Simulation summary

r2SCAN+rVV10 run on bare β-Ga2O3(010), surface Ga atom (bonded to 3 O, and to C of the adsorbate; 0.1 Å above the adsorbate-free surface's top heavy atom) beside reacted ZnEt2 (split into C2H5Zn (on Ga and O) and C2H5 (on Ga)), coverage 0.73 per nm² (remark: the surface is metastable, as it has a lower form; other products may be lower) finished: Ga-O bond length (min) = 1.86 Å, longest Ga–O bond length = 1.90 Å, r(Ga_surf–C_ads) = 1.96 Å